Calculated properties

With DFT (PBEsol), we obtain for W$_{2}$TeO$_{9}$ (space group P4/mmm, tetragonal) (+2% equibiaxial strain in (001)) a volume of 14.2 Å³ per atom.
Calculations on Cs$_{6}$NiCdO$_{2}$ (space group P$\bar{6}$m2, hexagonal) (-1% equibiaxial strain in (10$\bar{1}$0)) with DFT (PBE) yield a net moment of 0.01 μB per atom.